Simulation summary

| Crystal | Space group | System | experiment | Functional | Remark | Surface energy σ [J/m^2] |
|---|---|---|---|---|---|---|
| ordered CdSe₀.₅Te₀.₅ | Pmn2₁, orthorhombic | (100) surface, 8.9 Å slab | - | BLYP | - | 0.19 |
| HfTiMoNi | P4mm | (110) surface, 6.7 Å film | - | HISS+SOC | doubtful: it includes the strain energy of another functional's geometry | 2.30 |
| MgScNi | P6̄2m, hexagonal | (101̄0) surface, 12.1 Å slab | - | MACE-MPA-0 (machine-learned potential) | - | 1.12 |
| L12 ZrPt3 | Pm-3m | (111) surface, 4.6 Å film | - | HSE | doubtful: it includes the strain energy of another functional's geometry | 1.91 |
| Hf₄RhIn | P4/mmm, tetragonal | (110) surface, 6.8 Å slab | - | GGA-PBEsol | - | 1.91 |
| Ni2CuAl | I4/mmm | (100) surface, 5.6 Å film | - | MACE-MPA-0 (machine-learned potential) | - | 1.90 |
| NiBi₂O₆ | P4₂/mnm, tetragonal | (001) surface, 4.9 Å slab | - | PBEsol+SOC | - | 1.23 |
| BaCuZn₂ | R3m, rhombohedral | (112̄0) surface, 6.5 Å slab | - | GGA-PBEsol | - | 0.78 |
| BaYNO | Pca2₁, orthorhombic | (100) surface, 10.7 Å slab | - | GGA-PBEsol | - | 0.84 |
| V₂MoAu | P4/mmm, tetragonal | (110) surface, 8.8 Å slab | - | PET-OMat-S (machine-learned potential) | - | 1.92 |
| AuCuSn2 | R-3 | (11-20) surface, 3.7 Å film | - | PET-MAD-S 1.6 (machine-learned potential) | - | 0.63 |
| Ta₃TiC₃Si | Cm, monoclinic | (010) surface, 7.6 Å slab | - | HSE | doubtful: it includes the strain energy of another functional's geometry | 3.38 |
| Zr₂GaC | R3m, rhombohedral | (112̄0) surface, 4.9 Å slab | - | HISS | doubtful: it includes the strain energy of another functional's geometry | 2.23 |
| Ir | R3̄m, rhombohedral | (101̄1) surface, 11.7 Å slab | - | HISS | doubtful: it includes the strain energy of another functional's geometry | 2.88 |
| ScZr₇ | Immm, orthorhombic | (010) surface, 9.8 Å slab | - | PET-OMAD-S (machine-learned potential) | - | 1.81 |
| Ru₄Ir | R3̄m, rhombohedral | (101̄1) surface, 9.2 Å slab | - | HSE | doubtful: it includes the strain energy of another functional's geometry | 3.33 |
| LaRhSn2 | Cmcm | (100) surface, 11.3 Å film | - | HSE12s | doubtful: it includes the strain energy of another functional's geometry | 1.18 |
| FeCoAl₂ | Fm3̄m, cubic | (110) surface, 4.0 Å slab | - | GGA-PBEsol | - | 2.34 |
| Pt₂PdIn₄ | R3̄m, rhombohedral | (101̄1) surface, 3.6 Å slab | - | GGA-PBEsol | - | 0.84 |
| MgO | P63mc | (11-20) surface, 8.1 Å film | MgO (Fm-3m): mean surface energy = 1.2 J/m² (approximate) | SCAN | doubtful: it includes the strain energy of another functional's geometry | 1.56 |
| Mg₂PtSn | P4/mmm, tetragonal | (110) surface, 6.6 Å slab | - | GGA-PBEsol | - | 0.97 |
| Au₃In₂Sn | P2₁/m, monoclinic | (010) surface, 3.8 Å slab | - | GGA-PBEsol | - | 0.61 |
| YMn₂Si | R3m, rhombohedral | (112̄0) surface, 11.5 Å slab | - | MACE-MPA-0 (machine-learned potential) | - | 1.70 |
| L12 ZrAl₃ | Pm3̄m, cubic | (111) surface, 4.7 Å slab | - | EAM (force field) | - | 0.97 |